Calculated properties

DFT-LDA predicts that the (101) surface of MgIn2Po4 (#121) (5.7 Å slab) has an electron affinity χ of 4.37 eV. PET-OMat-S (machine-learned potential) predicts that Y6CSe3S2 (#12) has an enthalpy of formation of -1.73 eV per atom. TM gives a neutral B-on-As antisite (site 1 of 2) in B3N2As (P3m1) (48-atom cell) a DOS near EF (about ±0.4 eV) of 0.072 states/eV per atom. r2SCAN+SOC gives a neutral Mo monovacancy (VMo) (site 1 of 4) in ordered W0.125Mo0.875 (#123) (in the tungsten-rich limit, using a cell of 32 atoms) (remark: doubtful) a ΔEf of 3.09 eV. DFT-LDA gives the (100) surface of D022 VPt3 (#139) (3.8 Å slab) a net magnetization of 0.00 μ_B/atom. SevenNet-l3i5 (machine-learned potential) predicts that the (10-10) surface of Pd5Sn (#155) (8.3 Å slab) has a surface energy of 1.33 J m-2. DFT-LDA gives a neutral Al monovacancy (VAl) (site 2 of 2) in ordered Ga0.5Al0.5Sb (#160) (simulation box of 32 atoms) a calculated width of the largest electronic gap close to EF of 0.282 eV and a calculated gap between the highest occupied and lowest unoccupied levels of 0.000 eV. HISS gives SiP2O7 (#14) a calculated width of the largest electronic gap close to EF of 8.908 eV and a calculated gap between the highest occupied and lowest unoccupied levels of 8.908 eV. DFT (PBEsol) gives LaLu5N6 (#12) a calculated band-gap energy of 0.00 eV. HISS gives a neutral Te monovacancy (VTe) in Fr2ZnTe2 (#15) (simulation box of 30 atoms) a calculated width of the largest electronic gap close to EF of 1.888 eV and a calculated gap between the highest occupied and lowest unoccupied levels of 1.888 eV. LAK gives Mg3Y (#221) (remark: doubtful) a DOS near EF (about ±0.4 eV) of 0.659 states/eV per atom. DFT (PBEsol) gives Zr substituting for Hf (ZrHf) (site 2 of 2) in BaHf3N4 (#194) (sublattice concentration 1/18) a DOS near EF (about ±0.4 eV) of 0.255 states/eV per atom. SOGGA11 predicts that a neutral Ni-on-Ti antisite (NiTi) (site 2 of 2) in Ti3Rh2NiGaAl2 (#38) (simulation box of 27 atoms) has a DOS near EF (about ±0.4 eV) of 0.645 states/eV per atom. r2SCAN meta-GGA predicts that the (010) surface of TiWNi2Si2 (#11) (3.6 Å slab) has a DOS near EF (about ±0.2 eV) of 0.822 states/eV per atom. r2SCAN+D3(BJ) predicts that Ba4GaO (Pmn21) has a DOS near EF (about ±0.4 eV) of 0.868 states/eV per atom. PBEsol+U gives In substituting for Ti (InTi) in CaTiF6 (#148) (sublattice concentration 1/4) a largest single-site spin moment (m_max) of 0.123 Bohr magnetons.